First-principles data

Compound	Space group	Case	Functional	Remark	Result
Sn4Y9Se10	Cmmm	-	r²SCAN, for the best-conducting or the mean polarisation	above a zero of ε1 at 1.24 eV that is too damped to count	lowest plasmon resonance energy (max-conductivity or avg. polarization) 16.09 eV
GaAuTe2	Ibam	-	DFT (r2SCAN)	-	theoretical density 7.10 g cm⁻³; energy relative to the most stable decomposition products -18 meV per atom; atomization energy per atom 2.99 eV per atom
Cu2SiC2O2F6(0001) slab	P-3	-	r²SCAN+U+rVV10	-	surface energy σ 0.04 J m⁻²
SnAl4Sb2Te	I-4	-	r²SCAN+rVV10	-	cell volume per atom 29.6 A^3/atom
BeCu2SiSe4	I-4	temperature: 300	Boltzmann equation in PET-MAD, on a structure that the potential relaxed and DFT didn't	-	mean lattice thermal conductivity κL at room temperature (BTE, machine learning potential) 5.49 W/m·K; largest principal value of the lattice thermal conductivity tensor at room temperature (machine learning interatomic potential, phonon BTE) 5.70 W/m·K; MLIP-BTE phonon thermal conductivity at room temperature, minimised over all directions 5.38 W/m·K; max-to-min anisotropy ratio of the phonon thermal conductivity at room temperature from BTE calculations with a machine-learned force field 1.06; isotropic average of κl at room temperature in the absence of isotopic disorder (MLFF-based Boltzmann transport calculation) 5.54 W/m·K; mean relative phonon linewidth at room temperature (BTE, machine-learning potential) 1.82 %
Os7V2C	P-3m1	-	DFT (r2SCAN)	-	theoretical density 18.57 g cm⁻³; energy relative to the most stable decomposition products 22 meV per atom; atomization energy per atom 7.56 eV per atom; DOS at the Fermi level 0.58 per eV per atom
AlSiP	P3m1	-	r²SCAN+rVV10	-	cell volume per atom 20.4 A^3/atom
Mg3BN	P-3m1	-	DFT-PBEsol	-	E_form -0.32 eV per atom
ZrSnO4	Cmmm	-	hybrid DFT (HSE06)	-	calculated minimum direct energy gap 3.96 eV; calculated band gap in the presence of spin-orbit coupling 3.96 eV; theoretical density 6.10 g cm⁻³; energy relative to the most stable decomposition products 35 meV per atom
SnP2F12	Pa-3	-	DFT (r2SCAN)	-	¹¹⁹Sn QS 0.03 mm/s
ScOF	R-3m	-	DFT (r2SCAN)	-	theoretical density 4.09 g cm⁻³; energy relative to the most stable decomposition products 75 meV per atom; atomization energy per atom 6.58 eV per atom
FeB-type MnB	Pnma	-	DFT (r2SCAN)	-	bulk elastic modulus 271 GPa